Calculated properties

* monoclinic Li2ZrO3 [C2/c], +1% biaxial strain in the (001) plane, other dimensions held: DFT-PBE mean NN distance 2.092 angstrom, distance from lithium to the closest atom in its first coordination shell 2.062 angstrom, maximum first-shell bond length around lithium 2.469 angstrom